Calculated properties

crystal & space group & method & computed energy band gap [eV] & measured \\
\hline
tetragonal zirconium trialuminide & - & DFT-PBE & 0.00 & band gap 0 eV (tetragonal, a metal, no gap) \\
KZn2As2 & P-3m1 & DFT-r2SCAN & 0.00 & - \\
BeGaAsTe & P1 & DFT-HSE06 & 2.14 & - \\
Rb2Pd3S4 & Fmmm & HSEsol & 2.21 & - \\
Ga5Al(BO3)6 & P-1 & DD-r2SCANH with spin-orbit coupling & 8.23 & - \\
NaBi(BO3)2 & R-3 & DFT-HSE06 & 3.18 & - \\
PbSnSe2 & Pmn21 & DFT-HSE06 & 1.16 & - \\
CdZnSiTe4 & I-4 & DFT-HSE06 & 1.67 & - \\